Computed values

compound	space group	case	functional	remark	result
CaCuP	P63/mmc, #194	phosphorus interstitial	HSE06	further charges may be stable	(0/1-) defect level above the top of the valence band 0.01 eV; (0/1-) defect level below the bottom of the conduction band 0.40 eV
LaFe9Si4	I4/mcm, #140	dilute-limit P incorporation	r²SCAN	it replaces Si; with a chemical potential of -0.76 eV for the replaced atom	enthalpy of solution from the pure element -1.02 eV
hexagonal lanthanum sesquioxide	-	zinc interstitial migration, q = +2	RPA+ on HSE06's orbitals	The lowest form's or the saddle's largest moves, in the smaller cell and then in HSE06, add up to over 0.8 Å, so HSE06's value is less sure; this method missed its lab check	energy barrier for diffusion within the (0 0 1) plane 0.34 eV
BaSb2B4O12	C2/c, #15	(10-1)-oriented surface, outermost layer a half layer of O, subsurface a half layer of O, B, a half layer of O, O, O, a half layer of O and B	r²SCAN	-	specific surface energy 0.9 J/m^2